Calculated properties

PtLi2Sb (F-43m), neutral Pt vacancy (V_Pt), 32-atom cell by DFT (PBE) -> mean outward shift of the defect site's first shell of neighbours -0.028 Å, largest shift of a host atom 0.069 Å
zirconia (ZrO2) (P42/nmc), (100) slab, 7.2 Å film by DFT (PBEsol) (remark: doubtful: the cells may differ in a second way, such as a distortion that only some of them made, so their differences needn't come from the stated change) -> ionization potential 5.90 eV
AgSrAs (P63/mmc), Cd-on-Ag substitution (Cd_Ag), 12.5% Cd by DFT (PBEsol) -> theoretical gap between filled and empty levels 0.000 eV
Sn3Ge4Si3 (P1) by r2SCAN0 -> theoretical widest gap near the Fermi level 1.517 eV, theoretical gap between filled and empty levels 1.517 eV